DFT results

Compound & Space group & Case & experiment & Method & Remark & Calculated E_g (direct) [eV] \\
\hline
pyrite-type RuS2 & Pa-3 & - & smallest direct gap = 1.85 eV & GLLB-SC & - & 2.210 \\
WMo2S2Se4 & Cm, No. 8 & - & - & B3LYP & - & 2.281 \\
ordered Hf0.5Zr0.5O2 & Cmmm, No. 65 & - & - & DFT (LDA) & - & 3.726 \\
SnGeSi4 & P3m1, No. 156 & uniaxial [0001] strain of +0.8% & - & DFT-HSE06 & doubtful & 0.511 \\
Al2Si2O7 & C2/m & - & - & DFT-HSE06 & - & 7.353 \\
CsKIn2O2 & Cm & +1.2% shear strain between [001] and [010] & - & GLLB-SC & - & 2.544 \\
Al6P3AsSb2 & P3m1, No. 156 & - & - & DFT-PBEsol & - & 0.563 \\
Al6P2As3Sb & Pmm2 & - & - & DFT-HSE06 & - & 1.288 \\